DFT results

With optB88-vdW//rev-vdW-DF2, we obtain for iPr-dad adsorbed on Si-terminated CoSi2(111) (iPr-dad: 1,4-diisopropyl-1,4-diazabutadiene) (remark: the same calculation in rev-vdW-DF2 missed its lab check on binding energies) a Gibbs adsorption energy within the harmonic approximation at 200 °C and 10 Pa of -0.89 eV, a Gibbs adsorption energy within the harmonic approximation at 300 °C and 10 Pa of -0.55 eV and a Gibbs adsorption energy within the harmonic approximation at 400 °C and 10 Pa of -0.23 eV.
With RPBE//rev-vdW-DF2, we obtain for Al(C2H5)I2 adspecies on the Al termination of Al3Ti(110) (remark: the same calculation in rev-vdW-DF2 missed its lab check on binding energies) a Gibbs adsorption energy within the harmonic approximation at 200 °C and 10 Pa of 0.45 eV, a Gibbs adsorption energy within the harmonic approximation at 300 °C and 10 Pa of 0.73 eV and a Gibbs adsorption energy within the harmonic approximation at 400 °C and 10 Pa of 1.01 eV.
Calculations on CH3 adsorbed on Si-terminated NiSi2(111) with optB88-vdW//rev-vdW-DF2 (remark: the same calculation in rev-vdW-DF2 missed its lab check on binding energies) yield a Gibbs adsorption energy within the harmonic approximation at 200 °C and 10 Pa of -1.43 eV, a Gibbs adsorption energy within the harmonic approximation at 300 °C and 10 Pa of -1.19 eV and a Gibbs adsorption energy within the harmonic approximation at 400 °C and 10 Pa of -0.96 eV.
With RPBE//rev-vdW-DF2, we obtain for H2(ads) on Ru(0001) (remark: the same calculation in rev-vdW-DF2 missed its lab check on binding energies) a Gibbs adsorption energy within the harmonic approximation at 200 °C and 10 Pa of 0.64 eV, a Gibbs adsorption energy within the harmonic approximation at 300 °C and 10 Pa of 0.83 eV and a Gibbs adsorption energy within the harmonic approximation at 400 °C and 10 Pa of 1.02 eV.
With r2SCAN+rVV10//rev-vdW-DF2, we obtain for CH3NCH2(ads) on Cu(111) (remark: the same calculation in rev-vdW-DF2 missed its lab check on binding energies) a Gibbs adsorption energy within the harmonic approximation at 200 °C and 10 Pa of 0.25 eV, a Gibbs adsorption energy within the harmonic approximation at 300 °C and 10 Pa of 0.49 eV and a Gibbs adsorption energy within the harmonic approximation at 400 °C and 10 Pa of 0.73 eV.
With optB88-vdW//rev-vdW-DF2, we obtain for SiI3N(CH3)2 on the Mo/Si-terminated (110) surface of tetragonal MoSi2 (remark: the same calculation in rev-vdW-DF2 missed its lab check on binding energies) a Gibbs adsorption energy within the harmonic approximation at 200 °C and 10 Pa of -1.47 eV, a Gibbs adsorption energy within the harmonic approximation at 300 °C and 10 Pa of -1.18 eV and a Gibbs adsorption energy within the harmonic approximation at 400 °C and 10 Pa of -0.90 eV.
With r2SCAN+rVV10//rev-vdW-DF2, we obtain for SiCl3I adspecies on the Si termination of TaSi2(10-12) (remark: the same calculation in rev-vdW-DF2 missed its lab check on binding energies) a Gibbs adsorption energy within the harmonic approximation at 200 °C and 10 Pa of 0.79 eV, a Gibbs adsorption energy within the harmonic approximation at 300 °C and 10 Pa of 1.04 eV and a Gibbs adsorption energy within the harmonic approximation at 400 °C and 10 Pa of 1.29 eV.
Calculations on Mo((CH3)3CN)2(N(CH3)2)2 adsorbed on Mo(321) with optB88-vdW//rev-vdW-DF2 (remark: the same calculation in rev-vdW-DF2 missed its lab check on binding energies; some starts fell apart, so it may be short-lived) yield a Gibbs adsorption energy within the harmonic approximation at 200 °C and 10 Pa of -2.88 eV, a Gibbs adsorption energy within the harmonic approximation at 300 °C and 10 Pa of -2.49 eV and a Gibbs adsorption energy within the harmonic approximation at 400 °C and 10 Pa of -2.11 eV.
With rev-vdW-DF2, we obtain for Al(CH3)2Cl(ads) on Rh(211) (remark: this method missed its lab check on binding energies; some starts fell apart, so it may be short-lived) a Gibbs adsorption energy within the harmonic approximation at 200 °C and 10 Pa of -1.18 eV, a Gibbs adsorption energy within the harmonic approximation at 300 °C and 10 Pa of -0.92 eV and a Gibbs adsorption energy within the harmonic approximation at 400 °C and 10 Pa of -0.66 eV.
With optB88-vdW//rev-vdW-DF2, we obtain for the AlH(N(CH3)2)2 surface species on (110)-oriented, Al/Rh-terminated RhAl (remark: the same calculation in rev-vdW-DF2 missed its lab check on binding energies) a Gibbs adsorption energy within the harmonic approximation at 200 °C and 10 Pa of -1.80 eV, a Gibbs adsorption energy within the harmonic approximation at 300 °C and 10 Pa of -1.49 eV and a Gibbs adsorption energy within the harmonic approximation at 400 °C and 10 Pa of -1.18 eV.
Calculations on AlF2I adspecies on the Al termination of Al3Ta(110) with RPBE//rev-vdW-DF2 (remark: the same calculation in rev-vdW-DF2 missed its lab check on binding energies) yield a Gibbs adsorption energy within the harmonic approximation at 200 °C and 10 Pa of -0.38 eV, a Gibbs adsorption energy within the harmonic approximation at 300 °C and 10 Pa of -0.11 eV and a Gibbs adsorption energy within the harmonic approximation at 400 °C and 10 Pa of 0.16 eV.
Calculations on SiHF3 adsorbed on Ni-terminated δ-Ni2Si(100) (axes b < a < c) with RPBE//rev-vdW-DF2 (remark: the same calculation in rev-vdW-DF2 missed its lab check on binding energies; some starts fell apart, so it may be short-lived) yield a Gibbs adsorption energy within the harmonic approximation at 200 °C and 10 Pa of 0.77 eV, a Gibbs adsorption energy within the harmonic approximation at 300 °C and 10 Pa of 1.02 eV and a Gibbs adsorption energy within the harmonic approximation at 400 °C and 10 Pa of 1.26 eV.
With r2SCAN+rVV10//rev-vdW-DF2, we obtain for PtO(ads) on Pt(111) (remark: the same calculation in rev-vdW-DF2 missed its lab check on binding energies) a Gibbs adsorption energy within the harmonic approximation at 200 °C and 10 Pa of -2.96 eV, a Gibbs adsorption energy within the harmonic approximation at 300 °C and 10 Pa of -2.70 eV and a Gibbs adsorption energy within the harmonic approximation at 400 °C and 10 Pa of -2.45 eV.
With optB88-vdW//rev-vdW-DF2, we obtain for cyclo[CH(SiH3)CHCHCHCH]* on Si-terminated RhSi(011) (MnP structure, b < a < c) (remark: the same calculation in rev-vdW-DF2 missed its lab check on binding energies; a pose with a barely broken bond is lower; some starts fell apart, so it may be short-lived) a Gibbs adsorption energy within the harmonic approximation at 200 °C and 10 Pa of -0.18 eV, a Gibbs adsorption energy within the harmonic approximation at 300 °C and 10 Pa of 0.14 eV and a Gibbs adsorption energy within the harmonic approximation at 400 °C and 10 Pa of 0.45 eV.
Calculations on IrCp(CO)2 adsorbed on Ir(111) with rev-vdW-DF2 (remark: this method missed its lab check on binding energies) yield a Gibbs adsorption energy within the harmonic approximation at 200 °C and 10 Pa of -2.08 eV, a Gibbs adsorption energy within the harmonic approximation at 300 °C and 10 Pa of -1.77 eV and a Gibbs adsorption energy within the harmonic approximation at 400 °C and 10 Pa of -1.46 eV.
With rev-vdW-DF2, we obtain for SiHI3 on the Si/Ti-terminated C54 TiSi2(131) surface (a < b < c setting) (remark: this method missed its lab check on binding energies; an adsorbate has partly split; some starts fell apart, so it may be short-lived) a Gibbs adsorption energy within the harmonic approximation at 200 °C and 10 Pa of -1.33 eV, a Gibbs adsorption energy within the harmonic approximation at 300 °C and 10 Pa of -1.07 eV and a Gibbs adsorption energy within the harmonic approximation at 400 °C and 10 Pa of -0.82 eV.
With rev-vdW-DF2, we obtain for Al(C2H5)Cl2 adsorbed on the Al/Sc-terminated Al3Sc(111) surface (remark: this method missed its lab check on binding energies) a Gibbs adsorption energy within the harmonic approximation at 200 °C and 10 Pa of -0.49 eV, a Gibbs adsorption energy within the harmonic approximation at 300 °C and 10 Pa of -0.22 eV and a Gibbs adsorption energy within the harmonic approximation at 400 °C and 10 Pa of 0.04 eV.
Calculations on HN(CH3)2 adsorbed on (10-11)-oriented ε-TaN terminated by nitrogen atoms with rev-vdW-DF2 (remark: this method missed its lab check on binding energies) yield a Gibbs adsorption energy within the harmonic approximation at 200 °C and 10 Pa of -0.62 eV, a Gibbs adsorption energy within the harmonic approximation at 300 °C and 10 Pa of -0.37 eV and a Gibbs adsorption energy within the harmonic approximation at 400 °C and 10 Pa of -0.12 eV.
With optB88-vdW//rev-vdW-DF2, we obtain for SiCl2I2 adsorbed on Si-terminated Mo3Si(110) (remark: the same calculation in rev-vdW-DF2 missed its lab check on binding energies) a Gibbs adsorption energy within the harmonic approximation at 200 °C and 10 Pa of -0.80 eV, a Gibbs adsorption energy within the harmonic approximation at 300 °C and 10 Pa of -0.53 eV and a Gibbs adsorption energy within the harmonic approximation at 400 °C and 10 Pa of -0.26 eV.
Calculations on HCN adspecies on the Si termination of Mo5Si3(110) with optB88-vdW//rev-vdW-DF2 (remark: the same calculation in rev-vdW-DF2 missed its lab check on binding energies) yield a Gibbs adsorption energy within the harmonic approximation at 200 °C and 10 Pa of -0.32 eV, a Gibbs adsorption energy within the harmonic approximation at 300 °C and 10 Pa of -0.07 eV and a Gibbs adsorption energy within the harmonic approximation at 400 °C and 10 Pa of 0.19 eV.
With r2SCAN+rVV10//rev-vdW-DF2, we obtain for NbF5 adspecies on the Si termination of NbSi2(10-12) (remark: the same calculation in rev-vdW-DF2 missed its lab check on binding energies) a Gibbs adsorption energy within the harmonic approximation at 200 °C and 10 Pa of 0.34 eV, a Gibbs adsorption energy within the harmonic approximation at 300 °C and 10 Pa of 0.61 eV and a Gibbs adsorption energy within the harmonic approximation at 400 °C and 10 Pa of 0.88 eV.
Calculations on the HF–NiSi(010) adsorption system (nickel/silicon surface termination, Miller indices in the b < a < c setting) with r2SCAN+rVV10//rev-vdW-DF2 (remark: the same calculation in rev-vdW-DF2 missed its lab check on binding energies) yield a Gibbs adsorption energy within the harmonic approximation at 200 °C and 10 Pa of 0.64 eV, a Gibbs adsorption energy within the harmonic approximation at 300 °C and 10 Pa of 0.83 eV and a Gibbs adsorption energy within the harmonic approximation at 400 °C and 10 Pa of 1.01 eV.
With r2SCAN+rVV10//rev-vdW-DF2, we obtain for N2 adspecies on the Al termination of RuAl(100) (remark: the same calculation in rev-vdW-DF2 missed its lab check on binding energies) a Gibbs adsorption energy within the harmonic approximation at 200 °C and 10 Pa of 0.54 eV, a Gibbs adsorption energy within the harmonic approximation at 300 °C and 10 Pa of 0.79 eV and a Gibbs adsorption energy within the harmonic approximation at 400 °C and 10 Pa of 1.05 eV.
Calculations on C6H6(ads) on Ni(111) with r2SCAN+rVV10//rev-vdW-DF2 (remark: the same calculation in rev-vdW-DF2 missed its lab check on binding energies) yield a Gibbs adsorption energy within the harmonic approximation at 200 °C and 10 Pa of -0.66 eV, a Gibbs adsorption energy within the harmonic approximation at 300 °C and 10 Pa of -0.40 eV and a Gibbs adsorption energy within the harmonic approximation at 400 °C and 10 Pa of -0.15 eV.